Calculated properties

At the r²SCAN+rVV10 level, a sheet of BiSbTe3 (R3m) (1 layer) (remark: doubtful) shows an electron affinity of 4.16 eV. At the DFT-LDA level, SnSi2O6 (C222) shows a volume of 15.9 Å³ per atom. According to HSE06@PBE, a sheet of GeTe (Ibam, no. 72) (1 layer thick) has an ionisation energy of 4.89 eV. At the PET-OMAD-S (machine-learned potential) level, Ga3Al3Sb2P4 (Cm, no. 8) shows a volume of 22.7 Å³ per atom. At the DFT (PBE) level, WC-type MoP shows a lattice parameter a of 3.240 Å, a unit-cell parameter c of 3.193 Å, a crystal density of 7.262 g cm⁻³, a mean nearest-neighbour (NN) spacing of 2.459 Å and a smallest interatomic separation of 2.459 Å. Experimentally, MoP (P-6m2) has a = 3.23 Å (hP2) and a density of 7.34 g/cm³. At the DFT (PBE) level, the (100) surface of GeSiN2O (P21, no. 4) (d_slab = 19.2 Å) shows an electron affinity of 3.85 eV. According to PBE+D4, the point defect Br(Te) in Bi2TeI (R-3m, no. 166) (Br doping level: 25%) (remark: doubtful) has a net spin magnetisation per cell of 0.295 μ_B and a largest single-site spin moment (m_max) of 0.109 μ_B. At the PET-OMAD-S (machine-learned potential) level, the point defect Sn(Si) in CsCl-type RuSi (substituted fraction x = 1/16) shows a substitution energy of 2.11 eV. At the PBE+D3(BJ) level, a sheet of Ge5SiP6 (Cm, no. 8) (1 layer thick) shows an ionisation energy of 5.66 eV. At the DFT-LDA level, a sheet of CrI3 (P3112) (1 layer) shows an ionisation energy of 5.86 eV. At the PBE0@PBE level, a sheet of GeS shows a calculated energy band gap of 3.19 eV. At the r2SCAN meta-GGA level, Nb6AlSiC4 (P-6m2, no. 187) shows a near-Fermi-level density of states (DOS, window half-width ≈ 0.4 eV) of 0.362 states/eV per atom. According to r2SCAN meta-GGA, the (11-20) surface of YTeCl (P63mc, no. 186) (d_slab = 4.2 Å) has a mean nearest-neighbour (NN) spacing of 2.703 Å, a slab thickness between the outermost nuclei of 2.953 Å and a smallest interatomic separation of 2.617 Å. According to DFT (PBE), the point defect Sn(Zr) in Zr2VN3 (P-3m1, no. 164) (Sn doping level: 12.5%) (remark: doubtful) has a near-Fermi-level density of states (DOS, window half-width ≈ 0.4 eV) of 0.489 states/eV per atom. At the r2SCAN meta-GGA level, the (11-20) surface of ZrTi2NbN4 (R3m, no. 160) (d_slab = 6.1 Å) shows a work function φ of 3.05 eV. According to DFT (PBEsol), the (11-20) surface of A7 Sb (d_slab = 4.4 Å) (remark: doubtful: it includes the strain energy of another functional's geometry) has a specific surface energy of 0.34 J/m^2. At the WC level, Cu3Se2 (P-421m, no. 113) shows a near-Fermi-level density of states (DOS, window half-width ≈ 0.4 eV) of 0.565 states/eV per atom. According to DFT-LDA, the (001) surface of B31 NiSi (d_slab = 11.2 Å) (remark: doubtful: it includes the strain energy of another functional's geometry) has a specific surface energy of 2.16 J/m^2. At the vdW-DF-cx level, a sheet of BiSb5Te9 (Cm, no. 8) (1 layer thick) (remark: doubtful: it includes the strain energy of another functional's geometry) shows an enthalpy of formation of -0.07 eV/atom. According to WC, a (001) film of WNbSi4 (t ≈ 12 Å, outermost Si atoms replaced with Al) has a near-Fermi-level density of states (DOS, window half-width ≈ 0.2 eV) of 0.494 states/eV per atom. At the PBE+D3(BJ) level, the (11-20) surface of NaBiS2 (R-3m, no. 166) (d_slab = 4.1 Å) shows an ionisation energy of 4.65 eV. According to DFT (PBEsol), Zr2Nb3CN4 (Cm, no. 8) has a near-Fermi-level density of states (DOS, window half-width ≈ 0.4 eV) of 0.353 states/eV per atom. At the WC level, TiHfCN (R3m) shows a near-Fermi-level density of states (DOS, window half-width ≈ 0.4 eV) of 0.300 states/eV per atom. At the PBE+D3(BJ) level, a sheet of SnSSe (Cm) (1 layer) shows an energy of cleavage of 0.34 J/m^2.